Simulation summary

Within PBEsol (partly with r²SCAN force constants) + T-matrix and Boltzmann transport, a Pt atom occupying a Si lattice site in 4H-silicon carbide (4H, hexagonal silicon site, +2 charge state, defect density 1e20 cm⁻³, electron-phonon scattering neglected, isotropic average) (remark: the same calculation in r2SCAN missed its lab check on dopants that give free carriers; from a small supercell, whose images affect the defect strongly) is found to have a lattice thermal conductivity at 300 K (with only the defect's mass change) of 130 W/(m K).

A Fe interstitial defect in wurtzite aluminum nitride (charge state +2, free-carrier scattering neglected, defect concentration 1 × 10²⁰ cm⁻³, directionally averaged) was studied in r²SCAN + T-matrix and Boltzmann transport (remark: this method missed its lab check on dopants that give free carriers; the defect's scattering is probably a little low), where its lattice thermal conductivity at 300 K (with only the defect's force-constant change, as if it had no mass) equals 225 W/(m K).